Simulation summary

Formula  Symmetry  Case  Theory  Remark  Result
InAl5P2As4  P3m1  neutral phosphorus vacancy (V_{P}) (site 2 of 2), 48-atom cell, from the pure elements  SevenNet-l3i5+D3(BJ) (machine-learned potential)  -  formation energy 3.81 eV
Rh3In2S2  R-3m  -  PBEsol+DMFT  -  largest local d moment surviving at long times in the paramagnet 0.054 μB; max. instantaneous d moment 1.192 μB; quasiparticle mass enhancement factor m*/m_b 1.088
HfTi2C2N(110) slab  I4mm  6.6 Å film  r2SCAN meta-GGA  -  surface formation energy 1.55 J/m^2
MnIr3(111) slab  Pm-3m  6.5 Å film  PBEsol+DMFT  -  largest local d moment surviving at long times in the paramagnet 3.635 μB; max. instantaneous d moment 3.790 μB
RuNi(11-20) slab  P3m1  6.6 Å film  r2SCAN meta-GGA  doubtful: it includes the strain energy of another functional's geometry  surface formation energy 2.87 J/m^2
CsLiTiF6  P312  -  DFT (PBEsol)  -  lowest q = 0 optical phonon frequency ν_opt (minus sign if imaginary) 49.00 1/cm; mean high-frequency relative permittivity 2.195; orientationally averaged refractive index in the long-wavelength limit 1.482; linear birefringence (e-ray index minus o-ray index) 0.003
Hf2Al  I4/mcm  Si substituting for Al, 25% Si  r2SCAN meta-GGA  -  density of states N(E) averaged over approximately E_F ± 0.4 eV 0.867 states/eV per atom
PdSnSe4  C2/m  neutral selenium vacancy (V_{Se}) (next to 1 Pd and 2 Sn), 36-atom cell, from the pure elements  HSE06+D3(BJ)  doubtful: it includes the strain energy of another functional's geometry  formation energy 1.57 eV
Hf5ZrO6  P-6  -  DFT (PBEsol)  -  longitudinal sound velocity v_l (polycrystalline) 5.755 km s⁻¹; aggregate shear-wave velocity V_S 3.317 km s⁻¹; θ_D from the mean sound velocity 474.9 K
CaRuBN  P4/nmm  substitutional phosphorus on the nitrogen site (P_{N}), 1 in 8  MACE-MPA-0 (machine-learned potential)  -  substitution energy E_sub 0.22 eV
SnGe3SeTe3  Pm  substitutional silver on the tin site (Ag_{Sn}), 1 in 4  HSE06 hybrid DFT  doubtful: it includes the strain energy of another functional's geometry  substitution energy E_sub 0.32 eV
SrNi4SbAs2  P4/mmm  -  PBEsol+DMFT  -  largest local d moment surviving at long times in the paramagnet 0.105 μB; max. instantaneous d moment 0.994 μB
BaScCuSe3(010) slab  P21/m  6.0 Å film  HSE06 hybrid DFT  -  E_vac − E_VBM 4.93 eV
Au2CuSn4(110) slab  C2/m  7.7 Å film  r2SCAN meta-GGA  -  surface formation energy 0.70 J/m^2
In4P3As(11-20) slab  R3m  4.2 Å film  PBEsol+D3(BJ)  -  E_vac − E_VBM 5.32 eV
Zr2Ta2WC5  C2/m  neutral Zr vacancy, 30-atom cell, from the pure elements  DFT (PBEsol)  -  formation energy 5.86 eV